LAK on r²SCAN geometries gives a Ga atom (neighbours O at 1.84, 1.87, 1.88 and 1.92 Å; nearest metal Ga at 2.82 Å; 2.29 Å from the defect) at an O vacancy (charge +2; the missing O was bonded to 1 Ga and 3 Zn; nearest metals Ga at 2.3 Å, Zn at 2.6 Å, Zn at 3.1 Å, Zn at 3.5 Å and Ga at 3.6 Å) in amorphous InGaZnO4 of low density (5.53 g/cm³) (remark: such values missed their lab check; a learned potential made the glass) a ⁷¹Ga QCC (C_Q) of 33.5 MHz and a quadrupolar asymmetry of 0.35.